According to r2SCAN, O12 Sc6 Se1 (space group R$\bar{3}$) has a net magnetization of 0.00 Bohr magnetons per atom.
According to r2SCAN, K2 O4 Rb1 V1 (space group Pnma) has a density ρ of 3.23 g/cm³, a ΔE vs. competing phases of -9 meV per atom and an E$_{coh}$ of 4.67 eV per atom.
At the r2SCAN level, the (20-25) surface of Sc2MnAl3 (space group R-3m) shows a workfunction of 3.70 eV.
According to r2SCAN, La5 Si4 (space group Pnma) has a weighted surface energy of the Wulff shape of 0.95 J/m2, a flatness of the equilibrium crystal shape of 1.06, an elongation of the Wulff polyhedron of 1.01, a Wulff shape sphericity Ψ of 0.96 and an energy of formation of a 5 nm nanocrystal of -0.554 eV per atom.